| Compound | Case | Theory | Remark | Result |
|---|---|---|---|---|
| gaseous RhI2 | name: rhodium diiodide | B2GP-PLYP-D3(BJ)//ωB97X-D3(BJ) | not checked against measurements; a ground state's spin is unsure | vertical IP 8.88 eV; adiabatic ionization potential with rearrangement of the cation 8.60 eV; AEA 3.69 eV |
| gaseous TeI3 | name: tellurium triiodide | B2GP-PLYP-D3(BJ)//ωB97X-D3(BJ) | not checked against measurements | vertical IP 7.84 eV; adiabatic ionisation energy 7.24 eV; AEA 3.72 eV |
| gaseous Ir(acac)(C4H6) | name: (acetylacetonato)(butadiene)iridium | B2GP-PLYP-D3(BJ)//ωB97X-D3(BJ) | not checked against measurements | vertical IP 7.36 eV; adiabatic ionisation energy 7.19 eV; AEA 0.07 eV; anion VDE 0.27 eV |
| gaseous SnCl3(NHMe) | name: trichloro(methylamido)tin | B2GP-PLYP-D3(BJ)//ωB97X-D3(BJ) | not checked against measurements | vertical IP 9.72 eV; EA (vertical) 0.63 eV; AEA 2.01 eV; anion VDE 3.45 eV |
| gaseous Ru(NH2)2 | name: diamidoruthenium | B2GP-PLYP-D3(BJ)//ωB97X-D3(BJ) | not checked against measurements; a ground state's spin is unsure | vertical IP 7.43 eV; adiabatic ionisation energy 7.19 eV |
| gaseous SbCl2(NHMe) | name: dichloro(methylamido)antimony | PBE0-D3(BJ)//ωB97X-D3(BJ) | not checked against measurements | vertical IP 9.27 eV; AEA 1.57 eV; anion VDE 2.77 eV |
| gaseous GeH2Et | name: ethyldihydridogermanium | CCSD(T)//ωB97X-D3(BJ) | not checked against measurements | vertical IP 8.00 eV; adiabatic ionisation energy 7.21 eV; EA (vertical) 0.86 eV; AEA 1.48 eV; anion VDE 1.98 eV |
| gaseous MoH2 | name: molybdenum dihydride | ωB97M-V//ωB97X-D3(BJ) | not checked against measurements | vertical IP 8.18 eV; adiabatic ionization potential with rearrangement of the cation 7.00 eV; AEA 1.02 eV; anion VDE 2.00 eV |